First-principles data

At the PBE+D3(BJ) level, Cl1 N1 Zn2 [R3m] (remark: without LO-TO splitting) shows a maximum zone-center phonon frequency (no LO-TO splitting) of 587 cm^-1.
At the PET-OMAD-S (machine-learned potential) level, As1 Hg2 I1 [R3m] (remark: without LO-TO splitting) shows a maximum zone-center phonon frequency (no LO-TO splitting) of 198 cm^-1.
At the DFT (PBEsol) level, InGaNAs [P3m1] (remark: without LO-TO splitting) shows a maximum zone-center phonon frequency (no LO-TO splitting) of 478 cm^-1.
At the SevenNet-l3i5 (machine-learned potential) level, Co2 Fe1 Ni1 [P4/mmm] (remark: without LO-TO splitting) shows a maximum zone-center phonon frequency (no LO-TO splitting) of 348 cm^-1.
At the SevenNet-0+D3(BJ) (machine-learned potential) level, In6 S1 Se5 [Cm] (remark: without LO-TO splitting) shows a maximum zone-center phonon frequency (no LO-TO splitting) of 263 cm^-1.
At the PET-OMat-S (machine-learned potential) level, Au1 La2 Zn1 [P4/mmm] (remark: without LO-TO splitting) shows a maximum zone-center phonon frequency (no LO-TO splitting) of 108 cm^-1.
According to DFT (PBEsol), ordered In0.2Ga0.8P [Cm] (remark: without LO-TO splitting) has a maximum zone-center phonon frequency (no LO-TO splitting) of 376 cm^-1.
According to DFT (PBEsol), Li1 Nb1 S3 [R-3] (remark: without LO-TO splitting) has a maximum zone-center phonon frequency (no LO-TO splitting) of 397 cm^-1.